{"formula": "Si30C10O55H30 supercell representing OSG (SiCOH) with 1 terminal methyl per 3 Si", "case": "one NH3 molecule, at the minimum-energy site of one simulation cell, centre 2.8 Å from the closest atom of the guest-free glass, closest contact H···O = 2.44 Å", "xc": "rev-vdW-DF2 on r²SCAN+rVV10 geometries", "remark": "not checked against measurements; the glass is a bond-switching model", "solution energy (from the free gas, negative if bound) [eV]": -0.41}
{"formula": "H2SO4 attack on a Si(OSiH3)(OH)2-OSiH3 cluster representing SiO2 with Si–O bond rupture in aqueous medium", "case": "with 3 extra water molecules treated explicitly, 1 mol L⁻¹ preassembled etchant, via an associative pathway", "xc": "ωB97M-V/SMD//B3LYP-D4", "remark": "this method missed its lab check", "gas-phase electronic part of the Gibbs energy barrier at 25 °C [kJ/mol]": -29.7, "continuum solvation part of the Gibbs energy barrier at 25 °C [kJ/mol]": 27.8, "zero-point part of the Gibbs energy barrier at 25 °C [kJ/mol]": 7.4, "thermal enthalpy part of the Gibbs energy barrier at 25 °C [kJ/mol]": -5.3, "entropic (-TΔS) part of the Gibbs energy barrier at 25 °C [kJ/mol]": 70.0}
{"formula": "amorphous SiO2 slab bearing 4.1 OH per square nanometer of surface", "case": "gain peak (mostly the O-H stretch of hydrogen-bonded OH bonded to Si; the lower in wavenumber of 2 such) in the infrared difference spectrum (after less before, reacting groups only, field normal to the surface, 20 cm-1 line width) of the step O-H* + SiMe2(NMe2)2 → O-SiMe(NMe2)2* + CH4, cell area 1.5 nm²", "xc": "r²SCAN+rVV10", "remark": "such values missed their lab check in r2SCAN+rVV10; one small patch, and a learned potential made the glass; the product may have lower forms", "harmonic wavenumber [cm-1]": 2836}
{"formula": "hydrogenated amorphous silicon carbide (SiC:H) with 42% H (modelled as Si40C44H60)", "case": "reaction Si-H + H2 → Si-H + H2 of one molecule with one Si-H bond, at one 1.5 Å bond picked as typical, with the attacked Si bonded to 1 H and 3 C, and the leaving H to 1 Si", "xc": "PBE0-D3(BJ) on r²SCAN+rVV10 geometries", "remark": "not checked against measurements; the glass is a bond-switching model", "energy of the molecule beside the bond before it reacts (relative to the free gas and the empty glass) [eV]": 0.36}
{"formula": "gaseous Pt(C2H4)(CO)2⁻", "case": "doublet, anion of: dicarbonyl(ethylene)platinum", "xc": "ωB97X-D3(BJ)", "zero-point energy [eV]": 1.866}
{"formula": "amorphous In-Ga-Zn-O (In:Ga:Zn = 2:3:1)", "case": "O atom (bonded to 2 Ga and 1 Zn; 3.41 Å from the defect) at an O vacancy (charge +2; the missing O was bonded to 1 In, 2 Ga and 1 Zn; nearest metals Ga at 1.9 Å, Ga at 2.2 Å, Zn at 2.3 Å, In at 2.7 Å and Ga at 3.0 Å)", "xc": "r2SCAN", "remark": "not checked against measurements; a learned potential made the glass; without the cell's charged background, about 0.2 eV higher per unit of positive charge; with the core hole its sign may differ", "initial-state O 1s binding-energy shift (relative to its element's mean in the defect-free film) [eV]": 0.19, "initial-state O 1s binding-energy shift (relative to the same atom without the defect) [eV]": 0.60}
{"formula": "elementary step WOF4* + H* → WOF3* + HF* on W(110)", "xc": "optB88-vdW//rev-vdW-DF2", "remark": "this method puts whole depositions too far uphill", "reaction energy (each species adsorbed separately) [eV]": 0.88}
{"formula": "one Au atom on free-standing pristine monolayer 1H-MoS2, at 2% biaxial tension", "case": "TS for passing through the sheet", "xc": "r²SCAN+rVV10", "deformation energy of the sheet [eV]": 6.55}
{"formula": "melt-quenched amorphous InGaZnO4 (quench rate 3 K/ps)", "case": "Zn atom (bonded to 4 O; to 5 O without the defect; 3.81 Å from the defect) at an O vacancy holding one H (charge -1; as H on metal; the missing O was bonded to 2 In, 1 Ga and 1 Zn; nearest metals In at 1.3 Å, In at 2.1 Å, Ga at 2.3 Å, Zn at 2.7 Å and Ga at 3.4 Å)", "xc": "HSE06 on r²SCAN geometries", "remark": "such values missed their lab check; a learned potential made the glass; metals trap two of the electrons, and in HSE06 such forms are almost never as stable as charge +1", "quadrupole coupling C_Q of ⁶⁷Zn [MHz]": -24.4}
{"formula": "regular O atom near the interface of amorphous Al2O3 on β-Ga2O3(-201)", "case": "1.1 Å into the amorphous Al2O3 from interface 1, total charge +1, reaction: O-H → H on another O, sought towards the channel's middle", "xc": "r2SCAN", "remark": "one path at one site in one model; the end is hardly a minimum; not checked against measurements", "reverse barrier [eV]": 0.03}
{"formula": "adsorbed SiC on Si-terminated tetragonal WSi2(112)", "xc": "rev-vdW-DF2", "remark": "the surface itself rearranges", "net Bader charge on the adsorbate [e]": -1.57, "work function change on adsorption (one adsorbate per 1.24 nm²) [eV]": 0.13, "highest harmonic wavenumber of the adsorbate [cm-1]": 785}
{"formula": "bare TiC(100) surface", "case": "H2 adsorbed, 1.21 nm² supercell", "xc": "r²SCAN+rVV10", "remark": "not checked against measurements", "molecular adsorption energy (negative if bound) [eV]": -0.16}
{"formula": "the Σ11 (995)/(-3 -3 13)[1-10] asymmetric tilt grain boundary in fcc Ir", "xc": "r²SCAN + Landauer transport", "remark": "this method missed its lab check", "specific resistance [fΩ m²]": 0.526, "mean electron reflection probability (incident from the (995) grain) [%]": 49.9, "mean electron reflection probability (incident from the (-3 -3 13) grain) [%]": 52.3, "Landauer conductance per area [×10¹⁵ S/m²]": 0.9720}
{"formula": "amorphous In-Ga-Zn-O (In:Ga:Zn = 5:1:3)", "case": "O atom (bonded to 2 In and 2 Zn; 3.12 Å from the defect) at interstitial H (charge +1; as a hydroxyl; nearest metals In at 2.5 Å, In at 2.7 Å, Zn at 2.8 Å, In at 2.9 Å and In at 3.0 Å)", "xc": "HSE06 on r²SCAN geometries", "remark": "such values missed their lab check; a learned potential made the glass; the sign means little, as η is near 1", "quadrupole coupling C_Q of ¹⁷O [MHz]": 3.33}
{"formula": "bare (10-10) surface of GaN", "case": "etch step COF2(g) → COF (on 1 Ga and 1 N) + F (on 1 Ga) (COF2 breaking its C-F bond), 0.99 nm² surface cell", "xc": "r²SCAN+rVV10", "remark": "not checked against measurements; the path starts from an adduct", "adsorption energy before reaction (negative if bound) [eV]": -2.22}
{"formula": "bare Mo(110)", "xc": "r²SCAN+rVV10", "work function [eV]": 4.7}
{"formula": "reaction Rh(CH2CHCH2)(CO)2(g) + 17/2 O3(g) → Rh(s) + 3 CO2(g) + 2 CO(g) + 17/2 O2(g) + 5/2 H2O(g)", "xc": "CCSD(T) with measured sublimation enthalpies", "reaction enthalpy at 298 K [eV]": -31.49}
{"formula": "amorphous In-Ga-Zn-O (In:Ga:Zn = 1:3:6)", "case": "O atom (bonded to 1 Ga and 2 Zn; 2.84 Å from the defect) at interstitial H (charge -1; as H on metal; nearest metals Zn at 1.6 Å, Ga at 2.4 Å, Zn at 2.8 Å, Zn at 2.9 Å and Zn at 3.0 Å)", "xc": "LAK on r²SCAN geometries", "remark": "such values missed their lab check; a learned potential made the glass; usually not the lowest form at this charge", "quadrupole coupling C_Q of ¹⁷O [MHz]": 4.38}
{"formula": "amorphous ternary oxide containing indium and zinc in a mole ratio of 1 to 3", "case": "O atom (bonded to 1 In and 2 Zn; 2.80 Å from the defect) at interstitial H (charge -1; as H on metal; nearest metals Zn at 1.8 Å, Zn at 1.9 Å, In at 2.1 Å, Zn at 2.9 Å and Zn at 3.0 Å)", "xc": "r2SCAN", "remark": "such values missed their lab check; a learned potential made the glass; usually not the lowest form at this charge", "quadrupole coupling C_Q of ¹⁷O [MHz]": 4.06, "field-gradient asymmetry η": 0.67}
{"formula": "monoclinic HfO2", "case": "Co(i), defect charge +3, spin quantum number 1, point symmetry close to -1 (C_i)", "xc": "PBEsol on HSE06 geometries", "remark": "another electronic state than HSE06's", "net spin on all the Co atoms [electrons]": 1.58, "net spin on all the Hf atoms [electrons]": 0.01, "net spin on all the O atoms [electrons]": 0.42}
{"formula": "tetragonal (P42/nmc) ZrO2 with Gd on 6.25% of the cation sites and compensating vacancies on 1.56% of the O sites", "case": "clamped to the polar phase's (001) plane at -1% biaxial strain, in its own lowest orientation, one quasi-random Zr30Gd2O63 cell", "xc": "HSE06 on r²SCAN+rVV10 geometries", "remark": "not checked against measurements; 4f levels left out", "highest filled level relative to the polar Pca21 film's (aligned at the anions) [eV]": -0.12, "lowest empty level relative to the polar Pca21 film's (aligned at the anions) [eV]": 0.45}
{"formula": "reaction Ru(C6H6)(chd)* + O* → Ru(cyclo[CH2CHCHCHCHCH])(C6H6)* + OH* on Ru(10-15)", "case": "chd: 1,3-cyclohexadiene", "xc": "optB88-vdW//rev-vdW-DF2", "remark": "this method puts whole depositions too far uphill", "reaction energy (each species adsorbed separately) [eV]": -1.76}
{"formula": "gas-phase reaction ScCp2(NHtBu) → ScCp2 + NHtBu", "xc": "PBE0-D3(BJ)", "Sc-N distance to the leaving ligand in the reactant [Å]": 2.011, "total Wiberg-Mayer bond order to the leaving ligand": 0.96, "relaxed force constant of the bond that breaks [N/m]": 231, "Bader charge on the leaving ligand in the reactant [e]": -0.62, "electronic dissociation energy to unrelaxed fragments [kJ/mol]": 381}
{"formula": "w-AlN:La with La at 8.33% of cation sites", "case": "(0001) film, ε_xx = ε_yy = +2%, single SQS cell (Al44La4N48)", "xc": "r²SCAN+rVV10", "remark": "not checked against measurements", "static permittivity perpendicular to c (at fixed strain)": 9.85, "static permittivity along c (at fixed strain)": 11.80}
{"formula": "gaseous InCl3(PH3)", "case": "name: trichloro(phosphine)indium", "xc": "CCSD(T)//ωB97X-D3(BJ)", "remark": "not checked against measurements; DFT may falsely share the charge between the ion's pieces", "adiabatic ionization energy (the cation is in loosely held pieces) [eV]": 9.77}
{"formula": "amorphous In-Ga-Zn-O (In:Ga:Zn = 1:3:2)", "case": "O atom (bonded to 1 In and 2 Ga; 3.24 Å from the defect) at an O vacancy (charge +2; the missing O was bonded to 2 In and 2 Zn; nearest metals In at 2.0 Å, In at 2.2 Å, Zn at 2.7 Å, Zn at 3.2 Å and Zn at 3.7 Å)", "xc": "HSE06 on r²SCAN geometries", "remark": "such values missed their lab check; a learned potential made the glass", "quadrupole coupling C_Q of ¹⁷O [MHz]": 4.90}
{"formula": "orthorhombic La3Sn7", "sg": "Cmmm", "case": "after r2SCAN structural relaxation, unit cell with a < c < b", "xc": "LAK + Boltzmann transport with a constant mean free path", "remark": "the same calculation in r2SCAN missed its lab check", "apparent carrier density from the size of the mean Hall coefficient at 295 K [×10²² cm⁻³]": 3.91, "Hall mobility at 295 K per nm of mean free path [cm²/(V s)]": 0.673}
{"formula": "c-Si", "case": "V(Si)-C(Si) pair, charge -1, spin 1/2, about Cs symmetry, nucleus: Si with 4 Si at 2.36 Å, 3.8 Å from the atom with the most spin", "xc": "DD-PBE0 on HSE06 geometries", "remark": "the isotropic part lacks core polarization", "isotropic ²⁹Si hyperfine coupling a [MHz]": -24.3, "axial ²⁹Si hyperfine coupling b (A∥ = a + 2b) [MHz]": -4.70}
{"formula": "the reaction SiClI2* → SiI2* + Cl* on Si-terminated NiSi2(111)", "xc": "rev-vdW-DF2", "remark": "a reactant or product has no intact minimum", "Cl-Si distance in the transition state (breaking bond) [Å]": 2.85, "magnitude of the transition state's imaginary frequency (rigid slab) [cm-1]": 62, "net Bader charge on the adsorbate in the transition state [e]": -0.64, "zero-point correction to the forward barrier [eV]": -0.03}
{"formula": "beta-Si3N4", "case": "V(Si)-V(N) pair, charge 0, spin 1/2, on the N site with 3 Si at a mean 1.73 Å, about Cs symmetry, nucleus: N with 3 Si at 1.70 to 1.75 Å, 2.7 Å from the atom with the most spin, mean of 2 alike", "xc": "r²SCAN on HSE06 geometries", "quadrupole coupling eQVzz/h of ¹⁴N [MHz]": -2.18, "net spin on the atom (in its Voronoi cell) [electrons]": 0.047}
{"formula": "pair of neutral Rh and Ag atoms in vacuum", "case": "lowest state found, impact parameter b = 0, vs. E_cm", "xc": "scalar-relativistic PBE0", "remark": "not checked against measurements", "distance of closest approach (at 1000 eV) [Å]": 0.698, "distance of closest approach (at 3000 eV) [Å]": 0.501}
{"formula": "aqueous cleavage of the Ge-S bond of Ge(OH)3-SGeH3 (a cluster model of sulfur-passivated germanium) by H3PO4", "case": "3 extra explicit H2O, [etchant] = 1 M, associative alternative to the lowest pathway found", "xc": "LC-ωPBE-D3(BJ)/SMD//B3LYP-D4", "remark": "this method missed its lab check", "Gibbs energy barrier at 25 °C (largest rise from the reactants or any minimum reached first) [kJ/mol]": 85.3}